DFT results

Ta substituting for Ti in TiAl2 in Cmmm (1 in 12) was studied in DFT-PBEsol, where its density of electronic states g(E) within roughly 0.4 eV on either side of the Fermi level equals 0.468 states/eV per atom. Within SCAN, zirconium mononitride in P$\bar{3}$m1, No. 164 is found to have a density of electronic states g(E) within roughly 0.4 eV on either side of the Fermi level of 0.322 states/eV per atom. Within DFT-PBEsol, a phosphorus-for-carbon substitution (site 1 of 3) in Ge$_2$Si$_3$C$_3$Sn$_2$ in P3m1, No. 156 (1 in 9) is found to have a density of electronic states g(E) within roughly 0.4 eV on either side of the Fermi level of 0.125 states/eV per atom. Within DFT (r2SCAN), Chevrel-phase lanthanum molybdenum sulfide (remark: doubtful) is found to have a density of electronic states g(E) within roughly 0.4 eV on either side of the Fermi level of 0.298 states/eV per atom. Within DFT (r2SCAN), CdSnSbBi in R3m, No. 160 is found to have a density of electronic states g(E) within roughly 0.4 eV on either side of the Fermi level of 0.166 states/eV per atom. RuNi2Si6 in P-3m1 was studied in DFT-PBE, where its density of electronic states g(E) within roughly 0.4 eV on either side of the Fermi level equals 0.290 states/eV per atom. Within r²SCAN+rVV10, a neutral Al vacancy in GaAlNAs in R3m (28-atom cell) is found to have a density of electronic states g(E) within roughly 0.4 eV on either side of the Fermi level of 0.141 states/eV per atom. A scandium-for-calcium substitution in 6R-calcium disilicide (25% Sc) was studied in SCAN, where its density of electronic states g(E) within roughly 0.4 eV on either side of the Fermi level equals 0.238 states/eV per atom. Within DFT-PBEsol, a copper-for-rhodium substitution in MnRhAs in P$\bar{6}$2m, No. 189 (11.1% Cu) is found to have a density of electronic states g(E) within roughly 0.4 eV on either side of the Fermi level of 0.534 states/eV per atom, a spin polarization near the Fermi level of -36.98 %, a total spin magnetic moment of the cell of 28.37 Bohr magnetons and a maximum local spin moment of 3.255 Bohr magnetons. Within DFT-PBEsol, BiRuO$_3$ in R3c, No. 161 is found to have a density of electronic states g(E) within roughly 0.4 eV on either side of the Fermi level of 0.661 states/eV per atom. Within DFT-PBE, a neutral missing gold atom (site 2 of 3) in Au$_5$CuSn$_6$ in P$\bar{3}$m1, No. 164 (36-atom cell) is found to have a density of electronic states g(E) within roughly 0.4 eV on either side of the Fermi level of 0.344 states/eV per atom. A nickel-for-silicon substitution in C11b tungsten silicide (under -3.6% of biaxial strain in the (001) plane, 25% Ni) was studied in DFT (LDA), where its density of electronic states g(E) within roughly 0.4 eV on either side of the Fermi level equals 0.789 states/eV per atom. Within vdW-DF2, Se substituting for P in GaAlPSb in R3m (1 in 7) (remark: doubtful) is found to have a density of electronic states g(E) within roughly 0.4 eV on either side of the Fermi level of 0.113 states/eV per atom. A neutral boron interstitial defect in Ni$_8$CO in P4/mmm, No. 123 (40-atom cell) was studied in DFT-PBEsol (remark: doubtful), where its density of electronic states g(E) within roughly 0.4 eV on either side of the Fermi level equals 1.149 states/eV per atom and its spin polarization near the Fermi level equals -35.36 %. rutile-type rhodium(IV) oxide was studied in DFT-PBE, where its density of electronic states g(E) within roughly 0.4 eV on either side of the Fermi level equals 0.596 states/eV per atom, its Drude ħω_p (rms average over x, y and z) equals 3.582 eV, its basal-plane Drude plasma energy ħω_p equals 3.733 eV, its c-axis unscreened plasma energy equals 3.258 eV, its directionally averaged resistivity–mean free path product equals 11.31 10⁻¹⁶ Ω m² and its basal-plane ρλ equals 10.94 10⁻¹⁶ Ω m². Within DFT-PBEsol, LiInTaNbN$_4$ in F222, No. 22 is found to have a density of electronic states g(E) within roughly 0.4 eV on either side of the Fermi level of 0.294 states/eV per atom and a mixing enthalpy with respect to I$\bar{4}$m2 LiInTa$_2$N$_4$ and I$\bar{4}$m2 LiInNb$_2$N$_4$ of -6.379 meV/atom. Within rSCAN, a bismuth-for-tellurium substitution (site 3 of 8) in TiMo$_3$Te$_8$ in Pm, No. 6 (12.5% Bi) is found to have a density of electronic states g(E) within roughly 0.4 eV on either side of the Fermi level of 0.515 states/eV per atom. Within r²SCAN+SOC, ordered Hf$_{0.8}$Ti$_{0.2}$C in C2/m, No. 12 is found to have a density of electronic states g(E) within roughly 0.4 eV on either side of the Fermi level of 0.129 states/eV per atom. Within DFT (r2SCAN), ordered Hf$_{0.75}$Zr$_{0.25}$N in Pm$\bar{3}$m, No. 221 is found to have a density of electronic states g(E) within roughly 0.4 eV on either side of the Fermi level of 0.293 states/eV per atom. SnSi$_2$Ge$_3$ in P3m1, No. 156 was studied in DFT (r2SCAN), where its density of electronic states g(E) within roughly 0.4 eV on either side of the Fermi level equals 0.055 states/eV per atom. Ti2GeSi3 in C2 was studied in DFT (r2SCAN), where its density of electronic states g(E) within roughly 0.4 eV on either side of the Fermi level equals 0.326 states/eV per atom. Within DFT-PBEsol, a neutral titanium-on-platinum antisite defect (site 3 of 7) in TiPt$_7$Si$_8$ in Pm, No. 6 (32-atom cell) is found to have a density of electronic states g(E) within roughly 0.4 eV on either side of the Fermi level of 0.365 states/eV per atom. Within DFT-PBEsol, a zinc-for-magnesium substitution (8-fold site) in ordered LiMg$_{0.75}$Cd$_{0.25}$ in R$\bar{3}$m, No. 166 (1 in 12) is found to have a density of electronic states g(E) within roughly 0.4 eV on either side of the Fermi level of 0.370 states/eV per atom. Pt$_3$S$_2$Se$_4$ in P3m1, No. 156 was studied in DFT (r2SCAN), where its density of electronic states g(E) within roughly 0.4 eV on either side of the Fermi level equals 0.176 states/eV per atom.